Calculations on La2TiNbGe2 (P-4m2) (on the lattice of Y2TiNbGe2) with DFT-PBEsol yield a DOS within ~0.2 eV of E_F of 0.801 states/eV per atom. Calculations on Ti₄C₂GeSn (P6̄m2, #187) with SCAN yield a DOS within ~0.2 eV of E_F of 0.396 states/eV per atom. Calculations on Cu2GaZn3 (P-4m2) with DFT-PBEsol yield a DOS within ~0.2 eV of E_F of 0.317 states/eV per atom, a G_H of 23.17 GPa, an E_Hill of 64.23 GPa, an elastic stiffness c11 of 129.5 GPa, an elastic stiffness c12 of 70.23 GPa and an elastic stiffness c13 of 82.05 GPa. Calculations on TiPt₂Ga (P6₃/mmc, #194) with r2SCAN+SOC yield a DOS within ~0.2 eV of E_F of 0.463 states/eV per atom. With HSE12s, we obtain for Sc₂ZrN₃ (Immm, #71) a DOS within ~0.2 eV of E_F of 0.158 states/eV per atom, a G_H of 187.2 GPa, an E_Hill of 447.3 GPa, a Poisson's ratio (Voigt–Reuss–Hill average) of 0.195, a longitudinal sound velocity v_l (polycrystalline) of 9.547 km/s and a shear sound speed (polycrystalline) of 5.879 km/s. With PBEsol+D3, we obtain for Ga4AsBi3 (P-43m) a DOS within ~0.2 eV of E_F of 0.080 states/eV per atom. With optB88-vdW, we obtain for PbSi4C4Sn (P3m1) (on the lattice of GeSi4C4Sn) a DOS within ~0.2 eV of E_F of 0.351 states/eV per atom. Calculations on MoNbNi (Ima2) with vdW-DF3-opt2 yield a DOS within ~0.2 eV of E_F of 0.987 states/eV per atom. With AM05, we obtain for BaLa₂O₃ (P3̄m1, #164) a DOS within ~0.2 eV of E_F of 0.348 states/eV per atom. Calculations on Zr₆InZn (Pm3̄, #200) with DFT-HSE06 yield a DOS within ~0.2 eV of E_F of 0.405 states/eV per atom. Calculations on InB4N3P2 (Cm) with vdW-DF-cx yield a DOS within ~0.2 eV of E_F of 0.130 states/eV per atom. Calculations on HgAuBi₂As₂ (Pm, #6) with AM05 (remark: doubtful) yield a DOS within ~0.2 eV of E_F of 0.378 states/eV per atom. Calculations on Sr2Au3Ge (R-3m) with optB88-vdW yield a DOS within ~0.2 eV of E_F of 0.405 states/eV per atom. Calculations on CsCl-type RuSi (Pm-3m) (+2.25% shear strain between [110] and [001]) with SCAN yield a DOS within ~0.2 eV of E_F of 0.095 states/eV per atom, a strain energy per atom of 2.577 meV atom⁻¹ and a tangential stress of 2.456 GPa. With DFT-HSE06, we obtain for Mg2Pt (C2/c) a DOS within ~0.2 eV of E_F of 0.246 states/eV per atom. Calculations on ZrRhPdAl (F-43m) with DFT-HSE06 yield a DOS within ~0.2 eV of E_F of 0.530 states/eV per atom and a mean Fermi speed of 5.187 10⁵ m/s.